Computed values

Calculations on the (31-1) surface plane of Zr4Al2S [C2/m] with the study of adsorption in HSE06+D4 (starting from r2SCAN's structures) yield an energy of adsorption of hydrogen from D4-corrected HSE06 of -1.37 eV.
Calculations on Ga3SbTe3 [Cm] with r2SCAN+rVV10 yield a formation energy from the elements of -0.32 eV per atom.
With DFT-r2SCAN, we obtain for the (101) surface plane of ZrMnGe [Pnma] (remark: on (101), O next to Zr, H to Mn and Zr) a kinetic barrier to dissociation of surface-bound H2O with the r2SCAN meta-GGA of 0.34 eV and a r2SCAN saddle-point energy for H2O dissociation of -0.671 eV.
Calculations on MnSn2O6 [P42/mnm] (start: r²SCAN) with spin-polarised G₀W₀@r2SCAN yield a r²SCAN-based G₀W₀ offset of the lowest unoccupied d level above the conduction band edge of 0.00 eV.